First-principles data

| crystal | symmetry | theory | remark | mixing energy relative to YCoSi and YCoGe in the P4/nmm structure [meV per atom] |
|---|---|---|---|---|
| Y₂Co₂SiGe | No. 74 | r²SCAN | doubtful: the cells may be in different spin or electronic states, so their differences needn't come from the stated change | 5.069 |